formula	symmetry	case	method	remark	isotropic component of the ⁹¹Zr hyperfine tensor [MHz]
monoclinic zirconium dioxide	P2<sub>1</sub>/c	carbon replacing oxygen paired with hafnium replacing zirconium, charge +1, spin 1/2, on the O site with 3 Zr at a mean 2.09 Å, about C1 symmetry, nucleus: Zr with 7 O at 2.07 to 2.25 Å, 3.06 Å from the atom with the most spin	PBEsol on HSE06 geometries	the isotropic part is numerically unsure by about 3 MHz; the isotropic part lacks core polarization	-7.20
ordered Hf<sub>0.5</sub>Zr<sub>0.5</sub>O<sub>2</sub>	Pc	nitrogen replacing oxygen paired with scandium replacing hafnium, polar orthorhombic phase, Hf and Zr in alternate (001) planes, charge +1, spin 1/2, on the O site with 2 Hf and 1 Zr at a mean 2.11 Å, about C1 symmetry, nucleus: Zr with 7 O at 2.04 to 2.44 Å, 3.25 Å from the atom with the most spin	r2SCAN on HSE06 geometries	the isotropic part is numerically unsure by about 3 MHz; the isotropic part lacks core polarization; in a test radical the isotropic part was over 25% off the all-electron value	-13.1